First-principles data

When Sc2Au2CuAg (I4/mmm) is calculated with LDA (VWN), the density of states within about 0.4 eV of the Fermi energy is 0.382 states/eV per atom.
We ran DFT (PBEsol) on Al2InP3 (P3m1) and found that its calculated band gap is 1.16 eV.
When Ag3AsSe4 (P-43m) is calculated with r2SCAN meta-GGA, the E_f is -0.07 eV atom⁻¹.
We ran GW (G0W0 from r²SCAN) on Mg2Cd5STe6 (R3m) and found that its calculated band gap is 1.41 eV.
When Tl2GeS (I-42d) is calculated with PBEsol+D3(BJ), the E_f is 0.07 eV atom⁻¹.
We ran r2SCAN meta-GGA on Mn2Fe2PdCo (P2/m) and found that its lowest Γ-point phonon frequency excluding acoustic modes (imaginary reported as negative) is 91.36 cm⁻¹.
When vanadium diphosphide (VP2) (C2/m) is calculated with r2SCAN meta-GGA, the cell volume per atom is 13.6 Å^3/atom.
We ran DFT (PBEsol) on In2Al2P3As (P3m1) and found that its cell volume per atom is 23.4 Å^3/atom.